First-principles data

Compound & System & Theory & Remark & Result \\
\hline
bare Ru(0001) surface & HfCl4 adsorbed on a full inhibitor layer of butanethiol (bound by BuSH → C4H9S* + ½ H2; 5.7 per nm²), 1.57 nm² cell & transition-state theory on optB88-vdW//r²SCAN+rVV10 & not checked against measurements; with estimated vibrations & log10 of the rate constant of molecular desorption in s⁻¹ (150 °C) 12.1; log10 of the rate constant of molecular desorption in s⁻¹ (250 °C) 13.0 \\
amorphous SiO₂ with 4.1 OH/nm² & MoO2Cl2 adsorbed on a full inhibitor layer of butanoic acid (bound by nPrCOOH + OH* → C4H7O2* + H2O; 3.4 per nm²), 1.45 nm² cell & transition-state theory on rev-vdW-DF2//r²SCAN+rVV10 & not checked against measurements; one patch of a glass that a learned potential made; the slab has a lower form; with estimated vibrations & log10 of the rate constant of molecular desorption in s⁻¹ (250 °C) 12.1 \\
amorphous HfO₂ with 6.7 OH/nm² & tetrakis(ethylmethylamido)hafnium adsorbed on a full inhibitor layer of butanethiol (bound by BuSH + OH* → C4H9S* + H2O; 3.3 per nm²), 1.19 nm² cell & transition-state theory on HSE06-D3(BJ)//r²SCAN+rVV10 & not checked against measurements; one patch of a glass that a learned potential made; with estimated vibrations & log10 of the rate constant of molecular desorption in s⁻¹ (150 °C) 11.1; log10 of the rate constant of molecular desorption in s⁻¹ (250 °C) 12.9 \\
native cobalt oxide, modelled as wurtzite CoO(0001) with 5.7 bridging OH/nm² & bis(ethylcyclopentadienyl)ruthenium adsorbed on a full inhibitor layer of butanethiol (bound by BuSH + OH* → C4H9S* + H2O; 5.7 per nm²), less one molecule per cell,, 1.40 nm² cell & transition-state theory on optB88-vdW//r²SCAN+rVV10 & not checked against measurements; this method nearly closes the oxide's gap; with estimated vibrations & log10 of the rate constant of molecular desorption in s⁻¹ (150 °C) 10.0; log10 of the rate constant of molecular desorption in s⁻¹ (250 °C) 11.6; log10 of the rate constant of molecular desorption in s⁻¹ (350 °C) 12.6 \\
a-Si₃N₄ with 4.3 NH₂/nm² and 4.3 NH/nm² & tricarbonyl(trimethylenemethane)ruthenium adsorbed on a full inhibitor layer of butanoic acid (bound by nPrCOOH + NH2* → C4H7O2* + NH3; 4.3 per nm²), 1.16 nm² cell & transition-state theory on optB88-vdW//r²SCAN+rVV10 & not checked against measurements; one patch of a glass that a learned potential made; the slab has a lower form; with estimated vibrations & log10 of the rate constant of molecular desorption in s⁻¹ (150 °C) 9.7; log10 of the rate constant of molecular desorption in s⁻¹ (250 °C) 11.2; log10 of the rate constant of molecular desorption in s⁻¹ (350 °C) 12.2 \\
amorphous TiO₂ with 4.1 OH/nm² & tricarbonyl(trimethylenemethane)ruthenium adsorbed on a full inhibitor layer of pyridine (bound by pyridine + H* → C5H6N*; 1.4 per nm²), less one molecule per cell,, 1.46 nm² cell & transition-state theory on rev-vdW-DF2//r²SCAN+rVV10 & not checked against measurements; one patch of a glass that a learned potential made; with estimated vibrations & log10 of the rate constant of molecular desorption in s⁻¹ (150 °C) 12.2 \\
amorphous Al₂O₃ with 7.2 OH/nm² & inhibitor layer of octylphosphonic acid (bound by OctPO3H2 → OctPO3H2*), 1.11 nm² cell, 0.9 molecules per nm² & transition-state theory on rev-vdW-DF2//r²SCAN+rVV10 & r2SCAN+rVV10 missed its lab check on layers' densities and losses; one patch of a glass that a learned potential made; some protons have moved; the slab has a lower form & log10 of the rate constant of molecular desorption in s⁻¹ (150 °C) -5.9; log10 of the rate constant of molecular desorption in s⁻¹ (250 °C) -0.4; log10 of the rate constant of molecular desorption in s⁻¹ (350 °C) 3.3; log10 of the rate constant of molecular desorption in s⁻¹ (450 °C) 6.0 \\
bare Pt(111) surface & tetrakis(dimethylamido)hafnium adsorbed on a full inhibitor layer of butanethiol (bound by BuSH → C4H9S* + ½ H2; 5.4 per nm²), 1.67 nm² cell & transition-state theory on optB88-vdW//r²SCAN+rVV10 & not checked against measurements; with estimated vibrations & log10 of the rate constant of molecular desorption in s⁻¹ (150 °C) 10.7; log10 of the rate constant of molecular desorption in s⁻¹ (250 °C) 12.3 \\
Si(100)-(2×1), with one H on each dimer atom & GeH4 adsorbed, 1.18 nm² cell & transition-state theory on ωB97M-V//r²SCAN+rVV10 & not checked against measurements & log10 of the rate constant of molecular desorption in s⁻¹ (150 °C) 12.3; log10 of the rate constant of molecular desorption in s⁻¹ (250 °C) 12.6; log10 of the rate constant of molecular desorption in s⁻¹ (350 °C) 12.9; log10 of the rate constant of molecular desorption in s⁻¹ (450 °C) 13.0 \\
Ge(100)-(2×1), with one H on each dimer atom & PCl3 adsorbed, 1.28 nm² cell & transition-state theory on ωB97M-V//r²SCAN+rVV10 & not checked against measurements & log10 of the rate constant of molecular desorption in s⁻¹ (150 °C) 12.4 \\
Si0.5Ge0.5(100)-(2×1), with one H on each dimer atom & Si2H6 adsorbed, 1.22 nm² cell & transition-state theory on optB88-vdW//r²SCAN+rVV10 & not checked against measurements; one random arrangement of the alloy & log10 of the rate constant of molecular desorption in s⁻¹ (150 °C) 11.3; log10 of the rate constant of molecular desorption in s⁻¹ (250 °C) 12.2; log10 of the rate constant of molecular desorption in s⁻¹ (350 °C) 12.7; log10 of the rate constant of molecular desorption in s⁻¹ (450 °C) 13.0 \\
bare Mo(110) surface & tetrakis(dimethylamido)hafnium adsorbed on a full inhibitor layer of pyridine (bound by pyridine → C5H4N* + ½ H2; 4.6 per nm²), less one molecule per cell,, 1.54 nm² cell & transition-state theory on r²SCAN+rVV10 & not checked against measurements; with estimated vibrations & log10 of the rate constant of molecular desorption in s⁻¹ (150 °C) 11.8 \\